## BiTeCl in No. 186
r2SCAN+D3(BJ) results
hole mass (harmonic mean over directions): 0.816 m_e

## Zr2Sn2S7Se in P3m1
r2SCAN+D3(BJ) results
hole mass (harmonic mean over directions): 0.338 m_e

## Sr2HfTiO6 in I4/m, -1.5% biaxial strain in the (001) plane
LAK results
remark: doubtful
hole mass (harmonic mean over directions): 1.998 m_e

## RbGaH4 in No. 119, strained +4.5% in shear between [001] and [110]
vdW-DF-cx results
hole mass (harmonic mean over directions): 0.989 m_e

## SrCaTiSnO6 in No. 82, -0.5% biaxial strain parallel to (100)
DFT (LDA) results
remark: doubtful
hole mass (harmonic mean over directions): 2.101 m_e

## Pb6SeTe5 in P2/m, +4.5% shear strain between [100] and [001]
DFT-PBEsol results
remark: doubtful: the gap is so narrow that the bands may be inverted
hole mass (harmonic mean over directions): 0.097 m_e

## K2TaNbO6 in P4/mmm, +1.8% shear strain between [001] and [100]
DFT-PBEsol results
remark: doubtful
hole mass (harmonic mean over directions): 1.450 m_e

## Sr4ICl7 in Pm
DFT (LDA) results
remark: doubtful
hole mass (harmonic mean over directions): 1.358 m_e

## Ga3AlP4 in No. 38, at a pressure of 4.5 GPa
DFT (LDA) results
hole mass (harmonic mean over directions): 0.247 m_e

## In4AlGaSe3S3 in No. 8, +2% biaxial strain parallel to (001)
PBE+D3(BJ) results
hole mass (harmonic mean over directions): 0.371 m_e
energy relative to the unstrained cell: 3.780 meV/atom
mean in-plane stress, positive in tension: 1.286 GPa

## Cd4S3Se in Pm
GLLB-SC results
hole mass (harmonic mean over directions): 0.395 m_e

## AuCu7O4 in No. 10
DFT-r2SCAN results
hole mass (harmonic mean over directions): 0.409 m_e

## SrMgGe in No. 216
DFT-PBE results
remark: doubtful
hole mass (harmonic mean over directions): 1.919 m_e

## SnGeS2 in No. 26
rev-vdW-DF2 results
hole mass (harmonic mean over directions): 0.782 m_e

## GeSc2Te4, sheet, +2.4% uniaxial strain along a shortest lattice vector, other dimensions held
WC results
hole mass (harmonic mean over directions): 0.229 m_e

## MgZn3O4 in No. 156, +2% strain applied along the [0001] axis
GLLB-SC results
hole mass (harmonic mean over directions): 0.882 m_e

## InAlO3 in No. 160
DFT-PBEsol results
remark: doubtful
hole mass (harmonic mean over directions): 1.486 m_e

## alpha-Ge3N4, +4.5% biaxial strain parallel to (0001), zero out-of-plane strain
DFT (LDA) results
remark: doubtful
hole mass (harmonic mean over directions): 1.324 m_e
energy relative to the unstrained cell: 62.60 meV/atom

## Ag3SiP7 in No. 11
DFT-PBEsol results
remark: doubtful: the gap is so narrow that the bands may be inverted
hole mass (harmonic mean over directions): 0.551 m_e

## CdF2, ultrathin sheet
DFT-PBE results
remark: doubtful
hole mass (harmonic mean over directions): 1.931 m_e

## YGe2SbTe5 in P3m1
DFT-PBE results
hole mass (harmonic mean over directions): 0.165 m_e

## LaBi2FeO6 in R3
DFT (LDA) results
remark: doubtful
hole mass (harmonic mean over directions): 2.023 m_e

## Sr2ZrPbO6 in No. 123, lattice fixed to that of Sr2ZrTiO6
DFT (LDA) results
hole mass (harmonic mean over directions): 0.648 m_e

## WMo3S3Te5 in Pm, +1.6% biaxial strain in the (001) plane, other dimensions held
DFT-r2SCAN results
hole mass (harmonic mean over directions): 1.373 m_e